Simulation summary

HSE06 run on orthorhombic Ag5PO4F2 (Amm2), +3% uniaxial strain along [100] finished: longest distance from F to its first shell of neighbours = 2.657 Å, mean transverse strain = -1.366 %
r2SCAN+D3(BJ) run on triclinic C2F6Hg2O6S2 (P-1), at 6 GPa finished: longest distance from F to its first shell of neighbours = 1.332 Å, change in volume = -18.19 %
r2SCAN+D3(BJ) run on orthorhombic PtNO2F6 (Cmmm), -0.8% uniaxial strain along [010] finished: longest distance from F to its first shell of neighbours = 1.911 Å, mean transverse strain = 0.294 %
r2SCAN run on orthorhombic Sc3SbIn2F14 (Imm2), at 10 GPa finished: longest distance from F to its first shell of neighbours = 2.490 Å, change in volume = -10.02 %
HSE06+D3 run on monoclinic CCl3F3Ge (C2/m), +3% uniaxial strain along [100] finished: longest distance from F to its first shell of neighbours = 1.345 Å
r2SCAN run on monoclinic CuGeF4 (C2/c), at 9 GPa finished: longest distance from F to its first shell of neighbours = 2.191 Å, change in volume = -13.88 %
r2SCAN+D3(BJ) run on monoclinic C10H6Ga2F4N4 (C2/m), +3% uniaxial strain along [001] finished: longest distance from F to its first shell of neighbours = 1.761 Å
HSE06+D3 run on tetrafluoromethane phase II, at 3 GPa finished: longest distance from F to its first shell of neighbours = 1.323 Å, change in volume = -19.07 %
rev-vdW-DF2 run on monoclinic AsOF (P21), +0.5% biaxial strain in the (010) plane finished: longest distance from F to its first shell of neighbours = 1.824 Å, strain normal to the (010) plane = -0.264 %
HSE06 run on monoclinic In2F3 (C2/m), +0.75% biaxial strain in the (001) plane finished: longest distance from F to its first shell of neighbours = 2.910 Å, strain normal to the (001) plane = -0.885 %
HSE06 run on cotunnite-type cadmium(II) fluoride finished: longest distance from F to its first shell of neighbours = 2.363 Å
HSE06+D3 run on monoclinic C6H6BFO2 (P21/c), +1% biaxial strain in the (010) plane finished: longest distance from F to its first shell of neighbours = 1.356 Å, strain normal to the (010) plane = -0.327 %
HSE06+D3 run on monoclinic perfluoropentacene (P21/c), -2% biaxial strain in the (010) plane finished: longest distance from F to its first shell of neighbours = 1.337 Å, strain normal to the (010) plane = 3.230 %
HSE06 run on monoclinic GaMgF5 (C2/c), -1.2% biaxial strain in the (100) plane finished: longest distance from F to its first shell of neighbours = 2.026 Å, strain normal to the (100) plane = 0.138 %
r2SCAN+D3(BJ) run on monoclinic SbO2IF8 (P21/c), at 8 GPa finished: longest distance from F to its first shell of neighbours = 1.867 Å
HSE06+D3 run on monoclinic CCl3F3Si (C2/m), at 1 GPa (remark: doubtful: two programs disagree under rVV10) finished: longest distance from F to its first shell of neighbours = 1.352 Å, change in volume = -10.30 %